Computed values

formula & system & method & remark & net Rh atom uptake per ALD cycle at 400 °C [atoms/nm²] \\
\hline
thermal Rh ALD on Rh(100) using Rh(EtCp)(chd) and HCOOH & doses: 10 Pa for 2 s then 100 Pa for 10 s, with 5 s purges, chd: 1,3-cyclohexadiene & a mean-field microkinetic model on optB88-vdW//rev-vdW-DF2 (worse than guessing on published processes) & this model missed its lab check; the model has no sink for the precursor's carbon, so any that stays limits growth; self-limited growth & 2.5 \\